Calculated properties

crystal  space group  system  method  calculated band gap [eV]
orthorhombic carbon disulfide (CS2)  Pbcn  pressurized to 2 GPa  HISS  3.65